Calculated properties

| Crystal | Symmetry | Method | Result |
|---|---|---|---|
| AlP | P4₂/mnm | r²SCAN | electron mass (in the ab plane) 0.42 m_e; electron mass (along c) 0.35 m_e |
| Y2ScTe2 | P4/mbm | HSE | sizes of the largest moments within atomic spheres (Sc) 0.54 μB |
| Y₄MgAg₃ | Pmmm | r²SCAN | unscreened plasma energy of free electrons 3.49 eV; least unscreened plasma energy over polarisations 3.13 eV; lowest plasmon 11.21 eV; plasmonic quality −ε1/ε2 at 633 nm 0.30; sunlight absorbed by an opaque piece 41 %; daylight through a 10 nm film 41 % |
| BaSrMgBi₂ | Cmc2₁ | r2SCAN shifted to the HSE06 gap+SOC | theoretical onset above band gap 0.22 eV; onset of direct absorption at 10 per μm 1.59 eV; direct absorption at 589 nm 29 per μm; efficiency of an ideal solar cell 0.5 μm thick by direct absorption 7.4 % |
| Ir2InB | Imm2 | r²SCAN | elastic constant (C44) 47.4 GPa; elastic constant (C55) 80.1 GPa; elastic constant (C66) 64.5 GPa |
| TcO₃F | P2₁/c | r2SCAN+rVV10 | mean Bader basin volume (Tc) 9.0 Å³; mean Bader basin volume (O) 14.5 Å³; mean Bader basin volume (F) 12.5 Å³ |
| Zr₃N₂S | P6₃/mmc | r²SCAN | theoretical band gap 0.00 eV |
| Y₂MnCo₂ | Immm | r²SCAN | log moment slope with log volume 1.09; hydrostatic bulk modulus 81.9 GPa |
| Y3Pd20Ge6 | Fm-3m | r²SCAN | permittivity at 633 nm (ε1) -3.5; permittivity at 633 nm (ε2) 12 |
| TaGe₂ | P4/nmm | r²SCAN | mean interband ε2 from 800 to 2500 nm 15 |
| KAg₃Mn(CN)₆ | P312 | r2SCAN+SOC | magnetic anisotropy constant -0.016 MJ/m³; magnetic anisotropy energy -0.032 meV per magnetic atom |
| BaIrO₃ | P6₃/mmc | r²SCAN | states at the Fermi level per eV per atom of its element (Ba 5d) 0.050; states at the Fermi level per eV per atom of its element (Ir 5d) 1.17; states at the Fermi level per eV per atom of its element (O 2p) 0.37 |
| Cu₉Au₂Ge | P4/mmm | r²SCAN | absorption of a small sphere in water (400 to 700 nm) 23 μm²/μm³; absorption of a small sphere in water (700 to 1350 nm) 2.4 μm²/μm³ |
| Gd₃SiSe₂ | Immm | HSE | theoretical band gap 0.00 eV |
| KAmW₄O₁₂ | P4/mmm | r2SCAN+U | states at the Fermi level per eV per atom of its element (Am 6d) 0.024; states at the Fermi level per eV per atom of its element (Am 5f) 0.78; states at the Fermi level per eV per atom of its element (W 5d) 0.46; states at the Fermi level per eV per atom of its element (O 2p) 0.045 |
| V₄ZnC₂S | P6̄m2 | r²SCAN | bulk modulus 180 GPa |
| Zr₄Pd₃Pt | Pm | r²SCAN | interband ε2 (0.5 eV) 66; interband ε2 (0.75 eV) 42; interband ε2 (1 eV) 35; interband ε2 (1.25 eV) 30; interband ε2 (1.5 eV) 26; interband ε2 (2 eV) 20 |
| Hf₂Ta₂Rh | I4/mmm | r²SCAN | interband ε2 (3 eV) 16; interband ε2 (5 eV) 11 |
| La₂MgPd₃Sb₄ | P4̄m2 | r²SCAN | mean interband ε2 from 800 to 2500 nm 18 |
| TlCuPuSeS₂ | P2₁/m | r2SCAN+rVV10 | nearest neighbours (Cu–S) 2.32 Å; nearest neighbours (Cu–Se) 2.45 Å; nearest neighbours (Pu–S) 2.69 Å; nearest neighbours (Tl–S) 3.24 Å |
| Ba₆ZnMn₂Cl₆F₁₂ | P3̄ | r2SCAN+U | other spins edge below the valence band top 1.09 eV; other spins edge above the conduction band bottom 0.09 eV |
| Ga₆AlSn | P4/mmm | r²SCAN | mean Bader basin volume (Ga) 19.0 Å³; mean Bader basin volume (Al) 14.3 Å³; mean Bader basin volume (Sn) 23.6 Å³ |
| CsAg₂I₃ | Pnma | r2SCAN+rVV10 | field gradient Vzz (Cs) 3.92 ×10²¹ V/m²; field gradient's asymmetry (Cs) 0.16; quadrupole coupling size (Cs) 0.325 MHz; highest NQR line (Cs) 0.070 MHz; field gradient Vzz (Ag) 4.12 ×10²¹ V/m²; field gradient's asymmetry (Ag) 0.73 |
| C₁₂H₁₂Dy₂N₂O₁₆ | P1̄ | r2SCAN+rVV10 | bulk over shear modulus 2.11; longitudinal sound speed 4.40 km/s; transverse sound speed 2.37 km/s; mean sound speed 2.65 km/s; Debye temperature 369 K; minimum lattice thermal conductivity 1.1 W/(m K) |